Calculations on BC8 Ge with SCAN (remark: doubtful: it includes the strain energy of another functional's geometry) yield an energy relative to the lonsdaleite phase of 142.8 meV atom⁻¹.